| Compound | Symmetry | Case | Functional | Result |
|---|---|---|---|---|
| ScCu2GaO4 | P-3m1 | -0.8% uniaxial strain along [0001] | HSE06 | calculated band gap 2.56 eV |
| Ga6P5As | P3m1 | +6.75% shear strain between [0001] and [1-100] | r2SCAN | calculated band gap 1.23 eV |
| osbornite (TiN) | - | +1% uniaxial strain along [110], other dimensions held | GFN1-xTB (tight binding) | lowest optical phonon at the zone centre (negative if imaginary) 275.7 cm⁻¹ |
| ZrPtS4 | P2/m | +1.6% biaxial strain in the (100) plane | HSE06 | calculated smallest direct gap 1.708 eV |